Calculated properties

HSE06 hybrid DFT gives monoclinic FMgO4SiY in C2/c a calculated least direct gap of 7.29 eV. r2SCAN meta-GGA predicts that a (0001) slab of trigonal CsSc2S3 (cesium scandium sulfide) in P-3m1 has a surface energy of 0.3 J/m². r2SCAN meta-GGA predicts that rhombohedral YAg7Al6O14 (yttrium silver aluminum oxide) in R-3 has a magnetic moment of 0.0 μB per atom. HSE06 hybrid DFT gives trigonal Li2LaAlO4 (lithium lanthanum aluminum oxide) in P3_121 a calculated band gap of 5.5 eV. r2SCAN meta-GGA gives orthorhombic ordered In0.5Al0.5As in Pca2_1 a density of 4.76 g/cm³, an energy above competing phases of 4 meV/atom and a cohesive energy of 3.43 eV/atom. r²SCAN+U gives a (0 0 1) slab of triclinic Sr3Cu2Mo4O16 (strontium copper molybdenum oxide) in P1 an adsorption energy of H2O on a metal or metalloid ion of -0.95 eV, an adsorption energy of CO on a metal or metalloid ion of -1.24 eV and an adsorption energy of CO on a metal or metalloid ion less that of H2O of -0.29 eV. r2SCAN meta-GGA predicts that orthorhombic VFe6Si6 (vanadium iron silicide) in Immm has a volume of 12 Å³ per atom. r2SCAN meta-GGA predicts that the cubic intermetallic BaHg(2 2 1) surface in Pm-3m has a surface energy of 0.5 J/m².